Calculated properties

[r2SCAN meta-GGA] fluorine substituting for oxygen in amorphous indium gallium zinc oxide (In:Ga:Zn = 2:3:1), threefold O site in the pristine host, with Ga at 1.83 Å and In at 2.01 and 2.33 Å (remark: a learned potential made the glass; not checked against measurements; one site in one model; the ion has left its site, so it's more like an interstitial near a neutral vacancy): (+/-) thermodynamic transition level below the conduction band edge = -0.14 eV
[HISS] H interstitial in amorphous In-Ga-Zn-O (In:Ga:Zn = 1:3:2), structure 5, 168 atoms per cell (remark: a learned potential made the glass; not checked against measurements): energy below the CB edge at which the formation energies of the most stable +1 site and the most stable -1 site cross (hydride only for charge -1) = -0.35 eV, E_C − ε(+1/-1) with each charge state at its lowest-energy site = -0.25 eV